Simulation summary

PbBiO2F (P21/m, No. 11), (010) surface, film thickness 7.7 Å by r2SCAN -> ionisation energy 5.22 eV
YPt4GaAl2 (R-3m, No. 166), Al_Ga (q = 0) defect, 32-site supercell, all Δμ = 0 relative to the elemental phases by r2SCAN+D3(BJ)-ATM (remark: doubtful: it includes the strain energy of another functional's geometry) -> defect formation energy -1.01 eV
manganese ditelluride (P-3m1, No. 164), 2D sheet, 1-layer by r2SCAN+rVV10 -> formation enthalpy -0.32 eV atom⁻¹
tungsten diphosphide (C2/m, No. 12), P_i (q = 0) defect, supercell size: 36 atoms, chemical potential limit: W-rich by PET-OMat-S (machine-learned potential) -> defect formation energy 4.65 eV